a mean-field microkinetic model on RPBE//rev-vdW-DF2 (worse than guessing on published processes) predicts that the Ru(dmpd)2/purge/HCHO/purge cycle for thermal ALD of Ru on Ru(0001) (doses: 10 Pa for 2 s then 100 Pa for 10 s, with 5 s purges, dmpd: 2,4-dimethylpentadienyl) (remark: this model missed its lab check; the model has no sink for the precursor's carbon, so any that stays limits growth; no growth of Ru, with solid C favoured; that may be false, as this functional puts deposition too far uphill) has a net Ru gain per ALD cycle at a substrate temperature of 100 °C of 0.00 atoms/nm², a net Ru gain per ALD cycle at a substrate temperature of 300 °C of 0.00 atoms/nm² and a net Ru gain per ALD cycle at a substrate temperature of 400 °C of 0.00 atoms/nm².
a mean-field microkinetic model on RPBE//rev-vdW-DF2 (worse than guessing on published processes) predicts that thermal ALD of RuSi on Ru/Si-terminated CsCl-type RuSi(110) from RuCp2, then SiHCl3, then H2 (doses: 10 Pa for 2 s then 100 Pa for 10 s then 100 Pa for 10 s, with 5 s purges) (remark: this model missed its lab check; growth from the precursor alone may be false; the model has no sink for the precursor's carbon, so any that stays limits growth; some by-products' volatility is assumed; no growth of RuSi; that may be false, as this functional puts deposition too far uphill; not yet steady) has a net Ru gain per ALD cycle at a substrate temperature of 400 °C of 0.00 atoms/nm² and a net Si gain per ALD cycle at a substrate temperature of 400 °C of -0.10 atoms/nm².